With PBE, we obtain for Ti3Nb in Imm2 (-3% biaxial strain in the (100) plane, other dimensions held) a density of states within about 0.2 eV of the Fermi level of 1.209 states/eV per atom, a mean Fermi velocity of 2.876 10⁵ m/s, an energy relative to the unstrained cell of 34.06 meV/atom and a mean in-plane stress, positive in tension of -10.20 GPa.